Simulation summary

When the aqueous conversion of [Ce(C3H6NO2)(H2O)7]²⁺ (capped square antiprismatic, doublet, ligand bound by 1 amine N and 1 carboxyl O) to [Ce(C3H6NO2)(H2O)7]²⁺ (dodecahedral, doublet, ligand bound by 1 carboxyl O) (ligand, in any protonation state: L-alaninate) is calculated with PBE0-D3(BJ)/SMD//B3LYP-D4 with no outer waters (remark: not checked against measurements), the standard Gibbs energy change at 25 °C is 7.5 kJ/mol.